First-principles data

We ran DFT (PBE) on a neutral Pd-on-Mg antisite defect in β-MgPd₃ (supercell of 32 atoms, under palladium-rich conditions) (remark: doubtful: it includes the strain energy of another functional's geometry) and found that its defect formation enthalpy ΔH_f is -0.26 eV. We ran DFT (PBEsol) on a neutral In-on-Ga antisite (site 1 of 3) in InGaAs2 (space group P1) (24-atom cell, from the pure elements) and found that its defect formation enthalpy ΔH_f is 0.30 eV. We ran r²SCAN+rVV10 on a neutral Pd-on-S antisite defect in tetrapalladium sulfide (space group P4̄2₁c) (supercell of 40 atoms, under palladium-rich conditions) (remark: doubtful: it includes the strain energy of another functional's geometry) and found that its defect formation enthalpy ΔH_f is 2.16 eV. We ran MACE-MPA-0 (machine-learned potential) on neutral interstitial H in TaMoN₂ (space group P3m1) (32-atom cell, chemical potentials of the pure elements) and found that its defect formation enthalpy ΔH_f is 1.19 eV.